Crystal, Symmetry, Method, Density [g/cm3], Cohesive energy [eV per atom]
Cs2KAs, F-43m, r2SCAN, 3.98, 1.68